DFT results

compound, space group, system, theory, remark, net spin on the atom (in its Voronoi cell) [electrons]
diamond cubic silicon, -, "(H_{i}–Pt_{Si}) defect complex, charge 0, spin 1/2, about Cs symmetry, nucleus: Si with 4 Si at 2.36 to 2.38 Å, 3.89 Å from the atom with the most spin, mean of 2 alike", DD-PBE0 on HSE06 geometries, -, 0.020
4H-silicon carbide, P63mc, "(F_{i}–N_{C}) defect complex, 4H polytype, charge +1, spin 1/2, on the quasi-cubic site of C, about Cs symmetry, nucleus: Si with 4 C at 1.87 to 1.91 Å, 2.44 Å from the atom with the most spin", DD-PBE0 on HSE06 geometries, this charge is never the stable one, 0.001